First-principles data

Crystal; Symmetry; Case; Functional; Remark; Result
Cs2Cu3HfF12; R-3m, no. 166; Cu_i^×, 36 atoms per supercell; r2SCAN+D3(BJ); not the ground state; "total spin moment per cell 5 Bohr magnetons; highest spin moment of any atom 0.726 Bohr magnetons"
HfSn3O8; P2, no. 3; -; TPSS; doubtful: it includes the strain energy of another functional's geometry; SnO2–HfO2 mixing energy (Pbcn endmembers as reference) 8.948 meV atom⁻¹
NbGa(110) surface; I4_1/amd, no. 141; t_film = 7.7 Å; HSE06; doubtful: it includes the strain energy of another functional's geometry; surface formation energy 1.83 J m⁻²
SnZrO3; R-3; -; rVV10; -; "hole eff. mass (directional harmonic avg.) 0.638 mₑ; Hill-averaged shear modulus GH 23.15 GPa; aggregate Young's modulus Y (VRH) 58.47 GPa; elastic tensor component C11 154.6 GPa; elastic tensor component C12 54.78 GPa"